| Crystal | Symmetry | System | experiment | Functional | Remark | Result |
|---|---|---|---|---|---|---|
| Ga2InN3 | #146 | ε_[0001] = +1.6%, uniaxial | - | DFT (PBEsol) | - | cell volume per atom 12.8 Å^3/atom |
| Ba2FeWO6 | Fm-3m | - | - | DFT (PBEsol) | - | N(E) within ~0.2 eV of E_F 0.214 states/eV per atom; spin polarisation near the Fermi level -100 % |
| In3GaP4 | Pmmm | - | - | WC+SOC | - | N(E) within ~0.2 eV of E_F 0.360 states/eV per atom |
| Mg4Zn3O7 | #166 | biaxial ε_∥ = +2.4%, (0001) plane | - | r2SCAN meta-GGA | - | perpendicular strain ε_⊥ along the (0001) normal -1.285 % |
| beta-Ti3Au | #223 | +1.6% equibiaxial strain in (001), other strain components zero | - | r2SCAN meta-GGA | without LO-TO splitting | highest optical phonon frequency at Γ 309 cm-1 |
| Na2ClBr | #166 | biaxial ε_∥ = +1%, (10-10) plane | - | DFT (PBE) | - | lowest ω_opt(Γ) (< 0 if imaginary) 81.54 cm-1; mean clamped-ion dielectric constant 2.657; long-wavelength index of refraction (isotropic average) 1.630 |
| NbRu2Mo | #99 | - | - | PET-OMat-S (machine-learned potential) | without LO-TO splitting | highest optical phonon frequency at Γ 217 cm-1 |
| LaZn3Si2 | #191 | - | - | PET-MAD-S 1.6 (machine-learned potential) | - | cell volume per atom 18.1 Å^3/atom |
| Zr3Nb2WN6 | #65 | - | - | PET-OMat-S (machine-learned potential) | - | cell volume per atom 11.4 Å^3/atom |
| thallium chloride | #225 | - | TlCl (Pm-3m): bulk modulus = 23.5 GPa | AM05 | - | bulk modulus B 25 GPa |
| WAsBr | #187 | pressurized to 1 GPa | - | rev-vdW-DF2 | - | cell volume per atom 19.5 Å^3/atom |
| TaNbO5 | #6 | biaxial ε_∥ = +1%, (001) plane | - | DFT (PBEsol) | - | calculated bandgap 1.54 eV |
| K3MoBr6 | #225 | - | - | HSE06@PBE | - | calculated bandgap 3.26 eV |
| WMoP2I2 | P-6m2 | - | - | SevenNet-0 (machine-learned potential) | doubtful: it includes the strain energy of another functional's geometry | formation enthalpy 0.02 eV per atom |
| iron arsenide | #62 | at the lattice parameters of FeP | - | DFT (PBE) | doubtful | N(E) within ~0.2 eV of E_F 0.274 states/eV per atom |
| HfMoN2 | #25 | at the lattice parameters of WMoN2 | - | DFT (PBEsol) | - | average nearest-neighbor distance ⟨d_NN⟩ 2.158 Å; average nearest-neighbor distance at the 6-coordinate Hf site 2.195 Å |